DFT results

N in place of O close to the boundary between an amorphous Al2O3 film and the underlying bixbyite-structure In2O3(001), 2.5 Å deep in bixbyite-phase In2O3, relative to interface 1 by HSE06 hybrid DFT (remark: one site in one model; a metastable level; includes a wider rearrangement of the stack; this method missed its lab check) → ε(+3/+2) relative to the valence band maximum of bixbyite In2O3 2.07 eV, ε(+2/+1) relative to the valence band maximum of bixbyite In2O3 1.75 eV